When Mn diffusion by exchange with a vacancy in titanium(IV) carbide (No. 225) (on the C sublattice, in a pair with one C vacancy) is calculated with PBEsol on r2SCAN geometries, the magnetic moment of Mn in the lowest-energy state is 1.22 μB.